compound, space group, system, theory, remark, result, experimental value
trigonal ordered CdS0.25Se0.75, "P3m1, trigonal", -, PET-OMat-S (machine-learned potential), -, "elastic stiffness constant C44 13.88 GPa; ν (Hill average) 0.350; longitudinal wave velocity of the polycrystalline aggregate 3.620 km s⁻¹; speed of sound (shear waves, polycrystal) 1.740 km s⁻¹; θ_D from elastic constants 189.7 K", -
ScTaMoIr, F-43m, on the lattice of TiTaMoIr, PBEsol, -, "elastic stiffness constant C44 100.5 GPa; ν (Hill average) 0.314; longitudinal wave velocity of the polycrystalline aggregate 5.419 km s⁻¹; speed of sound (shear waves, polycrystal) 2.819 km s⁻¹; θ_D from elastic constants 377.6 K", -
hexagonal Zn3N2, "P63/mmc, hexagonal", -, PBEsol, -, "elastic stiffness constant C44 57.10 GPa; ν (Hill average) 0.322; longitudinal wave velocity of the polycrystalline aggregate 6.006 km s⁻¹; speed of sound (shear waves, polycrystal) 3.076 km s⁻¹; θ_D from elastic constants 453.4 K", -
tetragonal HfW2N, "P4/nmm, tetragonal", with the lattice vectors of HfTa2N, PET-OMAD-S (machine-learned potential), -, "elastic stiffness constant C44 109.3 GPa; ν (Hill average) 0.271; longitudinal wave velocity of the polycrystalline aggregate 4.706 km s⁻¹; speed of sound (shear waves, polycrystal) 2.636 km s⁻¹; θ_D from elastic constants 356.1 K", -
Ru2IrO6, P-3m1, -, SevenNet-l3i5 (machine-learned potential), -, "elastic stiffness constant C44 104.7 GPa; ν (Hill average) 0.357; longitudinal wave velocity of the polycrystalline aggregate 6.431 km s⁻¹; speed of sound (shear waves, polycrystal) 3.034 km s⁻¹; θ_D from elastic constants 477.5 K", -
rhombohedral Mo5Al2C3, "R-3m, rhombohedral", -, SevenNet-l3i5 (machine-learned potential), -, "elastic stiffness constant C44 75.96 GPa; ν (Hill average) 0.365; longitudinal wave velocity of the polycrystalline aggregate 6.104 km s⁻¹; speed of sound (shear waves, polycrystal) 2.814 km s⁻¹; θ_D from elastic constants 401.8 K", -
BeZn4Se5, I-4, -, PET-OMAD-S (machine-learned potential), -, "elastic stiffness constant C44 43.13 GPa; ν (Hill average) 0.288; longitudinal wave velocity of the polycrystalline aggregate 4.523 km s⁻¹; speed of sound (shear waves, polycrystal) 2.467 km s⁻¹; θ_D from elastic constants 296.3 K", -
tetragonal MoAu8, "I4/mmm, tetragonal", -, SevenNet-0 (machine-learned potential), -, "elastic stiffness constant C44 18.78 GPa; ν (Hill average) 0.460; longitudinal wave velocity of the polycrystalline aggregate 2.987 km s⁻¹; speed of sound (shear waves, polycrystal) 0.809 km s⁻¹; θ_D from elastic constants 105.8 K", -
Ca3Ag3BiP2, P-6, -, PET-MAD-S 1.6 (machine-learned potential), -, "elastic stiffness constant C44 36.98 GPa; ν (Hill average) 0.255; longitudinal wave velocity of the polycrystalline aggregate 4.183 km s⁻¹; speed of sound (shear waves, polycrystal) 2.400 km s⁻¹; θ_D from elastic constants 283.3 K", -
hexagonal Nb4Ni3, "P6/mmm, hexagonal", with the lattice vectors of Nb4Au3, PET-OMat-S (machine-learned potential), -, "elastic stiffness constant C44 48.95 GPa; ν (Hill average) 0.259; longitudinal wave velocity of the polycrystalline aggregate 4.783 km s⁻¹; speed of sound (shear waves, polycrystal) 2.728 km s⁻¹; θ_D from elastic constants 343.2 K", -
La2PtNi3, R-3m, -, MACE-MPA-0 (machine-learned potential), -, "elastic stiffness constant C44 26.10 GPa; ν (Hill average) 0.372; longitudinal wave velocity of the polycrystalline aggregate 3.743 km s⁻¹; speed of sound (shear waves, polycrystal) 1.688 km s⁻¹; θ_D from elastic constants 217.9 K", -
tetragonal WGeO4, "P-421m, tetragonal", -, MACE-MPA-0 (machine-learned potential), -, "elastic stiffness constant C44 99.35 GPa; ν (Hill average) 0.281; longitudinal wave velocity of the polycrystalline aggregate 6.157 km s⁻¹; speed of sound (shear waves, polycrystal) 3.396 km s⁻¹; θ_D from elastic constants 506.1 K", -
cubic CSe2, "Pa-3, cubic", -, r2SCAN+rVV10, -, elastic stiffness constant C44 4.49 GPa; ν (Hill average) 0.298, -
Co4Ag, R-3m, -, EAM (force field), -, "elastic stiffness constant C44 48.43 GPa; ν (Hill average) 0.348; longitudinal wave velocity of the polycrystalline aggregate 4.994 km s⁻¹; speed of sound (shear waves, polycrystal) 2.409 km s⁻¹; θ_D from elastic constants 347.4 K", -
tetragonal Ta3Ni4, "I4/mmm, tetragonal", -, MACE-MPA-0 (machine-learned potential), -, "elastic stiffness constant C44 89.33 GPa; ν (Hill average) 0.314; longitudinal wave velocity of the polycrystalline aggregate 4.508 km s⁻¹; speed of sound (shear waves, polycrystal) 2.349 km s⁻¹; θ_D from elastic constants 324.6 K", -
tetragonal VMnPd6, "P4/mmm, tetragonal", under 10 GPa, SevenNet-l3i5 (machine-learned potential), -, "elastic stiffness constant C44 108.8 GPa; ν (Hill average) 0.328; longitudinal wave velocity of the polycrystalline aggregate 5.338 km s⁻¹; speed of sound (shear waves, polycrystal) 2.704 km s⁻¹; θ_D from elastic constants 372.3 K", -
hexagonal SrPdAs, "P-6m2, hexagonal", -, PET-MAD-S 1.6 (machine-learned potential), -, "elastic stiffness constant C44 30.02 GPa; ν (Hill average) 0.314; longitudinal wave velocity of the polycrystalline aggregate 4.123 km s⁻¹; speed of sound (shear waves, polycrystal) 2.146 km s⁻¹; θ_D from elastic constants 249.1 K", -
tetragonal LiY2Cu2, "P4/mbm, tetragonal", -, PET-OMat-S (machine-learned potential), -, elastic stiffness constant C44 20.56 GPa; ν (Hill average) 0.377, -
trigonal SrMnWO6, "P312, trigonal", -, SevenNet-l3i5 (machine-learned potential), -, "elastic stiffness constant C44 32.46 GPa; ν (Hill average) 0.310; longitudinal wave velocity of the polycrystalline aggregate 5.071 km s⁻¹; speed of sound (shear waves, polycrystal) 2.663 km s⁻¹; θ_D from elastic constants 368.8 K", -
Cu6InSn, P-6m2, -, SevenNet-l3i5 (machine-learned potential), -, "elastic stiffness constant C44 29.57 GPa; ν (Hill average) 0.408; longitudinal wave velocity of the polycrystalline aggregate 3.954 km s⁻¹; speed of sound (shear waves, polycrystal) 1.558 km s⁻¹; θ_D from elastic constants 216.2 K", -
tetragonal CeCoNiP2, "P4/nmm, tetragonal", -, SevenNet-l3i5 (machine-learned potential), -, "elastic stiffness constant C44 62.21 GPa; ν (Hill average) 0.351; longitudinal wave velocity of the polycrystalline aggregate 5.707 km s⁻¹; speed of sound (shear waves, polycrystal) 2.733 km s⁻¹; θ_D from elastic constants 374.5 K", -
hexagonal Na2AgAuTe2, "P-6m2, hexagonal", -, PET-OMat-S (machine-learned potential), -, "elastic stiffness constant C44 4.97 GPa; ν (Hill average) 0.328; longitudinal wave velocity of the polycrystalline aggregate 2.682 km s⁻¹; speed of sound (shear waves, polycrystal) 1.358 km s⁻¹; θ_D from elastic constants 150.0 K", -
trigonal Rh2Ga2Sn, "P-3m1, trigonal", -, PET-OMAD-S (machine-learned potential), -, "elastic stiffness constant C44 17.78 GPa; ν (Hill average) 0.386; longitudinal wave velocity of the polycrystalline aggregate 4.455 km s⁻¹; speed of sound (shear waves, polycrystal) 1.917 km s⁻¹; θ_D from elastic constants 252.1 K", -
cubic Mg2NiCd, "Fm-3m, cubic", -, r²SCAN, -, elastic stiffness constant C44 55.61 GPa; ν (Hill average) 0.323, -
Ga2Al2BP5, R3m, -, PET-OMAD-S (machine-learned potential), -, "elastic stiffness constant C44 43.33 GPa; ν (Hill average) 0.271; hardness (Vickers, empirical estimate) 7.280 GPa; longitudinal wave velocity of the polycrystalline aggregate 6.896 km s⁻¹; speed of sound (shear waves, polycrystal) 3.865 km s⁻¹; θ_D from elastic constants 484.4 K", -
Pb3Ge12Si, R3m, -, PET-MAD-S 1.6 (machine-learned potential), -, "elastic stiffness constant C44 25.02 GPa; ν (Hill average) 0.279; longitudinal wave velocity of the polycrystalline aggregate 3.884 km s⁻¹; speed of sound (shear waves, polycrystal) 2.152 km s⁻¹; θ_D from elastic constants 240.1 K", -
rhombohedral Na3Ag3Bi2, "R-3m, rhombohedral", -, MACE-MPA-0 (machine-learned potential), -, "elastic stiffness constant C44 9.66 GPa; ν (Hill average) 0.306; longitudinal wave velocity of the polycrystalline aggregate 2.572 km s⁻¹; speed of sound (shear waves, polycrystal) 1.361 km s⁻¹; θ_D from elastic constants 150.0 K", -
hexagonal PbTe, "P63/mmc, hexagonal", initially NiAs-type, GFN1-xTB (tight binding), -, "elastic stiffness constant C44 109.3 GPa; ν (Hill average) 0.315; longitudinal wave velocity of the polycrystalline aggregate 3.998 km s⁻¹; speed of sound (shear waves, polycrystal) 2.079 km s⁻¹; θ_D from elastic constants 222.6 K", "PbTe (Fm-3m): transverse speed of sound = 1610 m/s (300 K, ultrasonic pulse-echo); PbTe (NaCl type, Fm-3m): longitudinal speed of sound = 2900 m/s, or 2.9 km/s; PbTe (cubic, Fm-3m): Debye temperature = 125 K (single crystal); PbTe (rock salt, Fm-3m): Poisson's ratio = 0.28 (ultrasonic sound velocity)"
Pt2NiIrAl6, P3m1, -, MACE-MPA-0 (machine-learned potential), -, "elastic stiffness constant C44 78.24 GPa; ν (Hill average) 0.294; longitudinal wave velocity of the polycrystalline aggregate 5.449 km s⁻¹; speed of sound (shear waves, polycrystal) 2.941 km s⁻¹; θ_D from elastic constants 390.6 K", -
rhombohedral AgTmSe2, "R-3m, rhombohedral", -, SevenNet-l3i5 (machine-learned potential), doubtful: it relaxed to a cell whose proportions differ from the given one's by over 8%, "elastic stiffness constant C44 7.47 GPa; ν (Hill average) 0.380; longitudinal wave velocity of the polycrystalline aggregate 3.201 km s⁻¹; speed of sound (shear waves, polycrystal) 1.408 km s⁻¹; θ_D from elastic constants 164.1 K", -
trigonal Fr2HfCl6, "P-3m1, trigonal", -, PET-MAD-S 1.6 (machine-learned potential), -, "elastic stiffness constant C44 4.39 GPa; ν (Hill average) 0.284; longitudinal wave velocity of the polycrystalline aggregate 2.162 km s⁻¹; speed of sound (shear waves, polycrystal) 1.187 km s⁻¹; θ_D from elastic constants 124.2 K", -
trigonal AgLi2LaBi2, "P-3m1, trigonal", -, optB88-vdW, -, "elastic stiffness constant C44 19.00 GPa; ν (Hill average) 0.310; longitudinal wave velocity of the polycrystalline aggregate 3.033 km s⁻¹; speed of sound (shear waves, polycrystal) 1.591 km s⁻¹; θ_D from elastic constants 182.6 K", -